Computed values

## a single Ti adatom on Au(111) under 1.5% of biaxial compression
transition-state theory on PBEsol with r2SCAN+rVV10's prefactor results
remark: not checked against measurements; the adatom is metastable, as it's lower once it enters or rearranges the surface; only a scale, as the barrier is under 3 kT
adatom hop rate per path along the easy diffusion direction at 25 °C: 2.3e+12 s⁻¹
adatom hop rate per path along the easy diffusion direction at 100 °C: 2.4e+12 s⁻¹
adatom hop rate per path along the easy diffusion direction at 250 °C: 2.5e+12 s⁻¹
adatom hop rate per path along the easy diffusion direction at 400 °C: 2.5e+12 s⁻¹

## single P adatom on 1L h-BN
transition-state theory on r2SCAN+rVV10 results
remark: this method missed its lab check on barriers; functionals disagree on its spin; the prefactor is assumed, and may be tenfold off; only a scale, as the barrier is under 3 kT
adatom hop rate per path along the easy diffusion direction at 25 °C: 5.3e+12 s⁻¹
adatom hop rate per path along the easy diffusion direction at 100 °C: 6.9e+12 s⁻¹
adatom hop rate per path along the easy diffusion direction at 250 °C: 1e+13 s⁻¹
adatom hop rate per path along the easy diffusion direction at 400 °C: 1.3e+13 s⁻¹

## Rh adatom on single-layer 1T-ZrS₂
transition-state theory on HSE06//r2SCAN+rVV10 with r2SCAN+rVV10's prefactor results
remark: the same calculation in r2SCAN+rVV10 missed its lab check on barriers
adatom hop rate per path along the easy diffusion direction at 25 °C: 0.0019 s⁻¹
adatom hop rate per path along the easy diffusion direction at 100 °C: 2.3 s⁻¹
adatom hop rate per path along the easy diffusion direction at 250 °C: 7600 s⁻¹
adatom hop rate per path along the easy diffusion direction at 400 °C: 670000 s⁻¹

## a single Pd adatom on Cu(100)
transition-state theory on PBEsol with r2SCAN+rVV10's prefactor results
remark: the same calculation in r2SCAN+rVV10 missed its lab check on barriers
adatom hop rate per path along the easy diffusion direction at 25 °C: 0.41 s⁻¹
adatom hop rate per path along the easy diffusion direction at 100 °C: 160 s⁻¹
adatom hop rate per path along the easy diffusion direction at 250 °C: 140000 s⁻¹
adatom hop rate per path along the easy diffusion direction at 400 °C: 6.1e+06 s⁻¹

## Mg_1 on Ta(110)
transition-state theory on r2SCAN+rVV10 results
remark: this method missed its lab check on barriers
adatom hop rate per path along the easy diffusion direction at 25 °C: 4.5e+10 s⁻¹

## Cr adatom on single-layer 1T-PtS₂
transition-state theory on HSE06//r2SCAN+rVV10 with r2SCAN+rVV10's prefactor results
remark: the same calculation in r2SCAN+rVV10 missed its lab check on barriers
adatom hop rate per path along the easy diffusion direction at 25 °C: 2.1e+09 s⁻¹
adatom hop rate per path along the easy diffusion direction at 100 °C: 9.1e+09 s⁻¹
adatom hop rate per path along the easy diffusion direction at 250 °C: 4.8e+10 s⁻¹
adatom hop rate per path along the easy diffusion direction at 400 °C: 1.2e+11 s⁻¹

## Co/Pd(2 ML)/Mo(110) (single adatom, pseudomorphic film)
transition-state theory on PBEsol with r2SCAN+rVV10's prefactor results
remark: not checked against measurements; probably depends on the cell's size; the added element's arrangement is assumed
adatom hop rate per path along the easy diffusion direction at 25 °C: 0.16 s⁻¹
adatom hop rate per path along the easy diffusion direction at 100 °C: 76 s⁻¹
adatom hop rate per path along the easy diffusion direction at 250 °C: 88000 s⁻¹
adatom hop rate per path along the easy diffusion direction at 400 °C: 4.4e+06 s⁻¹

## lone Zn ad-atom directly on NiAl(110), with no layer in between
transition-state theory on r2SCAN+rVV10 results
remark: this method missed its lab check on barriers; a lower route may have been missed
adatom hop rate per path along the easy diffusion direction at 25 °C: 1.2e+06 s⁻¹
adatom hop rate per path along the easy diffusion direction at 100 °C: 2.7e+07 s⁻¹
adatom hop rate per path along the easy diffusion direction at 250 °C: 9e+08 s⁻¹
adatom hop rate per path along the easy diffusion direction at 400 °C: 6.3e+09 s⁻¹

## Y_1 on W(110)
transition-state theory on r2SCAN+rVV10 results
remark: this method missed its lab check on barriers
adatom hop rate per path along the easy diffusion direction at 25 °C: 2.5e+07 s⁻¹
adatom hop rate per path along the easy diffusion direction at 100 °C: 2.4e+08 s⁻¹
adatom hop rate per path along the easy diffusion direction at 250 °C: 3e+09 s⁻¹
adatom hop rate per path along the easy diffusion direction at 400 °C: 1.3e+10 s⁻¹

## V monomer on Pd(111)
transition-state theory on r2SCAN+rVV10 with PBEsol's prefactor results
remark: this method missed its lab check on barriers; functionals disagree on its spin; the slab's magnetism may be an artefact
adatom hop rate per path along the easy diffusion direction at 25 °C: 4.3e+10 s⁻¹
adatom hop rate per path along the easy diffusion direction at 100 °C: 1.1e+11 s⁻¹

## lone In ad-atom directly on TaC(100), with no layer in between
transition-state theory on r2SCAN+rVV10 results
remark: this method missed its lab check on barriers
adatom hop rate per path along the easy diffusion direction at 25 °C: 4.8e+08 s⁻¹
adatom hop rate per path along the easy diffusion direction at 100 °C: 2.1e+09 s⁻¹
adatom hop rate per path along the easy diffusion direction at 250 °C: 1.2e+10 s⁻¹
adatom hop rate per path along the easy diffusion direction at 400 °C: 3e+10 s⁻¹

## single Cu adatom on Pt(111) with both in-plane lattice constants reduced by 1.5%
transition-state theory on PBEsol with r2SCAN+rVV10's prefactor results
remark: not checked against measurements
adatom hop rate per path along the easy diffusion direction at 25 °C: 2.1e+09 s⁻¹
adatom hop rate per path along the easy diffusion direction at 100 °C: 8.7e+09 s⁻¹
adatom hop rate per path along the easy diffusion direction at 250 °C: 4.4e+10 s⁻¹
adatom hop rate per path along the easy diffusion direction at 400 °C: 1.1e+11 s⁻¹

## a single Na adatom on Ir(111)
transition-state theory on PBEsol with r2SCAN+rVV10's prefactor results
remark: the same calculation in r2SCAN+rVV10 missed its lab check on barriers; only a scale, as the barrier is under 3 kT
adatom hop rate per path along the easy diffusion direction at 25 °C: 5.6e+11 s⁻¹
adatom hop rate per path along the easy diffusion direction at 100 °C: 6.5e+11 s⁻¹
adatom hop rate per path along the easy diffusion direction at 250 °C: 7.8e+11 s⁻¹
adatom hop rate per path along the easy diffusion direction at 400 °C: 8.6e+11 s⁻¹

## isolated Co adatom on Ru(0001) whose top layer contains Ga at a fraction of 1/4
transition-state theory on r2SCAN+rVV10 with PBEsol's prefactor results
remark: not checked against measurements; the slab's magnetism may be an artefact; the added element's arrangement is assumed
adatom hop rate per path along the easy diffusion direction at 25 °C: 1.2e+06 s⁻¹
adatom hop rate per path along the easy diffusion direction at 100 °C: 2.3e+07 s⁻¹
adatom hop rate per path along the easy diffusion direction at 250 °C: 6.9e+08 s⁻¹
adatom hop rate per path along the easy diffusion direction at 400 °C: 4.5e+09 s⁻¹

## lone Hf adatom on Ti-terminated TiN(111) with nothing else adsorbed
transition-state theory on rev-vdW-DF2 results
remark: the same calculation in r2SCAN+rVV10 missed its lab check on barriers; the search for paths was incomplete; the program warned about an electronic state
adatom hop rate per path along the easy diffusion direction at 25 °C: 3.6e+09 s⁻¹
adatom hop rate per path along the easy diffusion direction at 100 °C: 1.1e+10 s⁻¹
adatom hop rate per path along the easy diffusion direction at 250 °C: 4.3e+10 s⁻¹

## single adsorbed aluminum atom on (111)-oriented silver strained 3% in biaxial tension
transition-state theory on RPBE with r2SCAN+rVV10's prefactor results
remark: not checked against measurements; only a scale, as the barrier is under 3 kT
adatom hop rate per path along the easy diffusion direction at 25 °C: 2.2e+12 s⁻¹
adatom hop rate per path along the easy diffusion direction at 100 °C: 2.3e+12 s⁻¹
adatom hop rate per path along the easy diffusion direction at 250 °C: 2.5e+12 s⁻¹
adatom hop rate per path along the easy diffusion direction at 400 °C: 2.5e+12 s⁻¹

## H adatom on single-layer 1T-PtSe₂
transition-state theory on r2SCAN+rVV10 results
remark: this method missed its lab check on barriers; the prefactor is assumed, and may be tenfold off
adatom hop rate per path along the easy diffusion direction at 25 °C: 3300 s⁻¹
adatom hop rate per path along the easy diffusion direction at 100 °C: 300000 s⁻¹
adatom hop rate per path along the easy diffusion direction at 250 °C: 5.6e+07 s⁻¹
adatom hop rate per path along the easy diffusion direction at 400 °C: 1.1e+09 s⁻¹

## one gallium atom adsorbed on a graphene sheet
transition-state theory on PBEsol with r2SCAN+rVV10's prefactor results
remark: the same calculation in r2SCAN+rVV10 missed its lab check on barriers
adatom hop rate per path along the easy diffusion direction at 25 °C: 7.5e+09 s⁻¹
adatom hop rate per path along the easy diffusion direction at 100 °C: 2.2e+10 s⁻¹
adatom hop rate per path along the easy diffusion direction at 250 °C: 7.5e+10 s⁻¹

## a single O adatom on Mg(0001)
transition-state theory on PBEsol with r2SCAN+rVV10's prefactor results
remark: the same calculation in r2SCAN+rVV10 missed its lab check on barriers
adatom hop rate per path along the easy diffusion direction at 25 °C: 0.66 s⁻¹
adatom hop rate per path along the easy diffusion direction at 100 °C: 320 s⁻¹
adatom hop rate per path along the easy diffusion direction at 250 °C: 360000 s⁻¹
adatom hop rate per path along the easy diffusion direction at 400 °C: 1.8e+07 s⁻¹

## a single C adatom on bare WC(0001), ending in W
transition-state theory on RPBE with r2SCAN+rVV10's prefactor results
remark: the same calculation in r2SCAN+rVV10 missed its lab check on barriers
adatom hop rate per path along the easy diffusion direction at 25 °C: 170 s⁻¹
adatom hop rate per path along the easy diffusion direction at 100 °C: 22000 s⁻¹
adatom hop rate per path along the easy diffusion direction at 250 °C: 5.7e+06 s⁻¹
adatom hop rate per path along the easy diffusion direction at 400 °C: 1.2e+08 s⁻¹

## a single Ga adatom on monolayer 1T-HfS2
transition-state theory on PBEsol with r2SCAN+rVV10's prefactor results
remark: the same calculation in r2SCAN+rVV10 missed its lab check on barriers; only a scale, as the barrier is under 3 kT
adatom hop rate per path along the easy diffusion direction at 400 °C: 8.7e+10 s⁻¹

## a single S adatom on Re(0001)
transition-state theory on r2SCAN+rVV10 results
remark: this method missed its lab check on barriers
adatom hop rate per path along the easy diffusion direction at 25 °C: 10000 s⁻¹
adatom hop rate per path along the easy diffusion direction at 100 °C: 590000 s⁻¹
adatom hop rate per path along the easy diffusion direction at 250 °C: 6e+07 s⁻¹
adatom hop rate per path along the easy diffusion direction at 400 °C: 7.8e+08 s⁻¹

## a single Au adatom on Rh(111) under 3% of biaxial tension
transition-state theory on PBEsol results
remark: not checked against measurements
adatom hop rate per path along the easy diffusion direction at 25 °C: 3.9e+09 s⁻¹
adatom hop rate per path along the easy diffusion direction at 100 °C: 1.2e+10 s⁻¹
adatom hop rate per path along the easy diffusion direction at 250 °C: 4.5e+10 s⁻¹

## isolated Cl atom adsorbed on the bare (101̄0) facet of wurtzite ZnO
transition-state theory on HSE06//r2SCAN+rVV10 with r2SCAN+rVV10's prefactor results
remark: the same calculation in r2SCAN+rVV10 missed its lab check on barriers; the program warned about an electronic state
adatom hop rate per path along the easy diffusion direction at 25 °C: 2.3e+08 s⁻¹
adatom hop rate per path along the easy diffusion direction at 100 °C: 1.7e+09 s⁻¹
adatom hop rate per path along the easy diffusion direction at 250 °C: 1.7e+10 s⁻¹
adatom hop rate per path along the easy diffusion direction at 400 °C: 6.1e+10 s⁻¹